Computed values

With HISS, we obtain for the Si_Hf–H_i pair in monoclinic HfO2 (total magnetic moment 1 μB for q = 0 and 0 μB for q = -1) (remark: one charge is never the lowest (negative U); one vibration describes it poorly; the host also self-traps holes; from an extrapolated curve; such barriers missed their lab check, and real ones can be far lower) a classical hole trapping barrier from configuration-coordinate potential energy curves, defect charge -1 before capture of 0.04 eV.

Calculations on the Mg_Si–Si_C pair in 4H-SiC (P6_3mc) (kk configuration on the C and Si sublattices, M = 2 μ_B (q = +2) and 1 μ_B (q = +1), metastable structure at q = +1) with r2SCAN (remark: one charge is never the lowest (negative U); it has rearranged away from the named sites; from an extrapolated curve; such barriers missed their lab check, and real ones can be far lower) yield a height of the crossing point above the initial-state minimum in the configuration coordinate diagram, electron capture at q = +2 of 0.36 eV.

Calculations on the As_N–N_i pair in alpha-GaN (net spin moment: 0 μB for charge +1, 1 μB for charge 0, metastable defect configuration for charge +1) with DD-r2SCAN (remark: the pair isn't bound at some charges; such barriers missed their lab check, and real ones can be far lower) yield a height of the crossing point above the initial-state minimum in the configuration coordinate diagram, electron capture at q = +1 of 1.17 eV, a Marcus barrier for conduction-band electron capture by the +1 charge state of 1.33 eV, a classical hole trapping barrier from configuration-coordinate potential energy curves, defect charge 0 before capture of 0.85 eV and a ΔE_b for h⁺ capture (Marcus), initial charge state 0 of 0.67 eV.

Calculations on Ti on Al's site in rhombohedral LaAlO3 (R-3c) (net spin 0 μB at charge +1 and 1 μB at charge 0) with DD-r2SCAN (remark: from an extrapolated curve; such barriers missed their lab check, and real ones can be far lower) yield a height of the crossing point above the initial-state minimum in the configuration coordinate diagram, electron capture at q = +1 of 0.14 eV.

Calculations on a vacancy of Ti in anatase TiO2 (I41/amd) (net spin 2 μB at charge 0 and 1 μB at charge -1, in a metastable form at charge -1) with r2SCAN (remark: one charge is never the lowest (negative U); from an extrapolated curve; such barriers missed their lab check, and real ones can be far lower) yield a height of the crossing point above the initial-state minimum in the configuration coordinate diagram, electron capture at q = 0 of 0.02 eV and a Marcus barrier for conduction-band electron capture by the 0 charge state of 0.01 eV.

Calculations on Ga_Zr in m-ZrO2 (total magnetic moment 1 μB for q = 0 and 0 μB for q = -1) with HSE06 (remark: the same atoms are lower as another defect; such barriers missed their lab check, and real ones can be far lower) yield a height of the crossing point above the initial-state minimum in the configuration coordinate diagram, electron capture at q = 0 of 2.29 eV.

Calculations on the Ti_Si–V_N pair in beta-Si3N4 (P6_3/m) (N site in a shell of 3 Si, mean radius 1.74 Å, charge states -2 and -3 with net moments of 1 μB and 2 μB respectively) with HSE06 (remark: the spin is unsure; such barriers missed their lab check, and real ones can be far lower) yield a height of the crossing point above the initial-state minimum in the configuration coordinate diagram, electron capture at q = -2 of 0.07 eV and a Marcus barrier for conduction-band electron capture by the -2 charge state of 0.07 eV.

With HSE06, we obtain for Pt_Zn in B4 ZnO (total magnetic moment 1 μB for q = +1 and 0 μB for q = 0) (remark: the spin is unsure; from an extrapolated curve; such barriers missed their lab check, and real ones can be far lower) a classical hole trapping barrier from configuration-coordinate potential energy curves, defect charge 0 before capture of 0.16 eV.

With HSE06, we obtain for the Si_As–V_As pair in ZB GaAs (total magnetic moment 0 μB for q = 0 and 1 μB for q = -1) (remark: one charge is never the lowest (negative U); such barriers missed their lab check, and real ones can be far lower) a height of the crossing point above the initial-state minimum in the configuration coordinate diagram, electron capture at q = 0 of 0.03 eV and a Marcus barrier for conduction-band electron capture by the 0 charge state of 0.02 eV.

With DD-r2SCAN, we obtain for Sr on Hf's site in HfZrO4 (Pc) (net spin 1 μB at charge -1 and 0 μB at charge -2) (remark: one charge is never the lowest (negative U); such barriers missed their lab check, and real ones can be far lower) a height of the crossing point above the initial-state minimum in the configuration coordinate diagram, electron capture at q = -1 of 1.41 eV.

With HSE06, we obtain for V_O in cubic CeO2 (total magnetic moment 0 μB for q = +2 and 1 μB for q = +1) (remark: such barriers missed their lab check, and real ones can be far lower) a height of the crossing point above the initial-state minimum in the configuration coordinate diagram, electron capture at q = +2 of 0.00 eV, a Marcus barrier for conduction-band electron capture by the +2 charge state of 0.00 eV, a classical hole trapping barrier from configuration-coordinate potential energy curves, defect charge +1 before capture of 1.30 eV and a ΔE_b for h⁺ capture (Marcus), initial charge state +1 of 1.57 eV.

Calculations on the N_O–V_In pair in bixbyite In2O3 (Ia-3) (In site in a shell of 6 O, mean radius 2.19 Å, charge states +2 and +1 with net moments of 0 μB and 1 μB respectively) with HISS (remark: it has rearranged away from the named sites; one charge is never the lowest (negative U); such barriers missed their lab check, and real ones can be far lower) yield a height of the crossing point above the initial-state minimum in the configuration coordinate diagram, electron capture at q = +2 of 0.14 eV.

Calculations on C_O in A-La2O3 (net spin moment: 1 μB for charge +5, 0 μB for charge +4, metastable defect configuration for charge +4) with DD-r2SCAN (remark: one charge is never the lowest (negative U); an unsure charge correction; such barriers missed their lab check, and real ones can be far lower) yield a height of the crossing point above the initial-state minimum in the configuration coordinate diagram, electron capture at q = +5 of 0.73 eV and a Marcus barrier for conduction-band electron capture by the +5 charge state of 0.31 eV.

With HSE06, we obtain for Mo on Ga's site in beta-Ga2O3 (C2/m) (on the Ga site with 6 O neighbours at a mean 2.00 Å, net spin 1 μB at charge +2 and 2 μB at charge +1) (remark: the host also self-traps holes; such barriers missed their lab check, and real ones can be far lower) a classical hole trapping barrier from configuration-coordinate potential energy curves, defect charge +1 before capture of 0.33 eV and a ΔE_b for h⁺ capture (Marcus), initial charge state +1 of 0.29 eV.

Calculations on the Au_Si–Ga_Si pair in diamond cubic Si (total magnetic moment 2 μB for q = 0 and 1 μB for q = -1) with DD-r2SCAN (remark: the spin is unsure; from an extrapolated curve; such barriers missed their lab check, and real ones can be far lower) yield a height of the crossing point above the initial-state minimum in the configuration coordinate diagram, electron capture at q = 0 of 0.23 eV and a classical hole trapping barrier from configuration-coordinate potential energy curves, defect charge -1 before capture of 0.75 eV.

With DD-r2SCAN, we obtain for Ta_Ga in cubic GaP (total magnetic moment 1 μB for q = +1 and 2 μB for q = 0) (remark: from an extrapolated curve; such barriers missed their lab check, and real ones can be far lower) a classical hole trapping barrier from configuration-coordinate potential energy curves, defect charge 0 before capture of 1.16 eV.

With HSE06, we obtain for F on O's site next to interstitial H in α-quartz SiO2 (P3221) (net spin 1 μB at charge -1 and 0 μB at charge -2) (remark: it has rearranged away from the named sites; one charge is never the lowest (negative U); the pair isn't bound at some charges; one vibration describes it poorly; such barriers missed their lab check, and real ones can be far lower) a height of the crossing point above the initial-state minimum in the configuration coordinate diagram, electron capture at q = -1 of 0.04 eV, a Marcus barrier for conduction-band electron capture by the -1 charge state of 0.02 eV and a ΔE_b for h⁺ capture (Marcus), initial charge state -2 of 2.41 eV.

Calculations on Cr_Mg in rock salt MgO (total magnetic moment 3 μB for q = +1 and 4 μB for q = 0) with HISS (remark: from an extrapolated curve; such barriers missed their lab check, and real ones can be far lower) yield a height of the crossing point above the initial-state minimum in the configuration coordinate diagram, electron capture at q = +1 of 0.15 eV.

Calculations on Ge on Al's site next to a vacancy of O in alpha-Al2O3 (R-3c) (net spin 0 μB at charge -1 and 1 μB at charge -2) with DD-r2SCAN (remark: a lower electronic state was found; one vibration describes it poorly; from an extrapolated curve; such barriers missed their lab check, and real ones can be far lower) yield a height of the crossing point above the initial-state minimum in the configuration coordinate diagram, electron capture at q = -1 of 0.02 eV.

Calculations on Au_Ti in antiferrodistortive SrTiO3 (total magnetic moment 0 μB for q = +1 and 1 μB for q = 0) with r2SCAN (remark: one charge is never the lowest (negative U); the carrier changes its orbital on the way; depends on the cell's size; may include a distortion of the host itself; from an extrapolated curve; such barriers missed their lab check, and real ones can be far lower) yield a height of the crossing point above the initial-state minimum in the configuration coordinate diagram, electron capture at q = +1 of 0.03 eV.

With DD-r2SCAN, we obtain for P on Ge's site next to Sb on Ge's site in diamond-cubic Ge (Fd-3m) (net spin 0 μB at charge +2 and 1 μB at charge +1) (remark: one charge is never the lowest (negative U); the pair isn't bound at some charges; from an extrapolated curve; such barriers missed their lab check, and real ones can be far lower) a height of the crossing point above the initial-state minimum in the configuration coordinate diagram, electron capture at q = +2 of 0.02 eV, a Marcus barrier for conduction-band electron capture by the +2 charge state of 0.01 eV, a classical hole trapping barrier from configuration-coordinate potential energy curves, defect charge +1 before capture of 0.01 eV and a ΔE_b for h⁺ capture (Marcus), initial charge state +1 of 0.02 eV.

With HSE06, we obtain for Ti_Hf in hafnon (HfSiO4) (total magnetic moment 0 μB for q = 0 and 1 μB for q = -1) (remark: such barriers missed their lab check, and real ones can be far lower) a height of the crossing point above the initial-state minimum in the configuration coordinate diagram, electron capture at q = 0 of 1.59 eV, a Marcus barrier for conduction-band electron capture by the 0 charge state of 1.64 eV, a classical hole trapping barrier from configuration-coordinate potential energy curves, defect charge -1 before capture of 2.37 eV and a ΔE_b for h⁺ capture (Marcus), initial charge state -1 of 2.08 eV.

With HISS, we obtain for Mo on Al's site in wurtzite AlN (P63mc) (net spin 4 μB at charge -1 and 5 μB at charge -2) (remark: such barriers missed their lab check, and real ones can be far lower) a height of the crossing point above the initial-state minimum in the configuration coordinate diagram, electron capture at q = -1 of 0.00 eV and a Marcus barrier for conduction-band electron capture by the -1 charge state of 0.00 eV.